DFT results

Calculations on SrLiFeO3 (P2/m) with SCAN yield an electronic density of states near the Fermi level (within about 0.4 eV) of 0.033 states/eV per atom, a degree of spin polarisation around EF of -82.26 % and a largest atomic spin magnetic moment of 2.647 μ_B.
With DFT (PBEsol), we obtain for In incorporated on the Ge sublattice (In_{Ge}) (7-fold site) in NaGe5 (P-421m, tetragonal) (10% In doping) (remark: doubtful) an electronic density of states near the Fermi level (within about 0.4 eV) of 0.228 states/eV per atom.
Calculations on HfMo2 (Fd-3m) with SCAN yield an electronic density of states near the Fermi level (within about 0.4 eV) of 0.549 states/eV per atom.
Calculations on neutral Cu on the P site (Cu_{P}) in SrCuP (P63/mmc, hexagonal) (cell size N_atoms = 24) with DFT (PBE) (remark: doubtful) yield an electronic density of states near the Fermi level (within about 0.4 eV) of 0.242 states/eV per atom.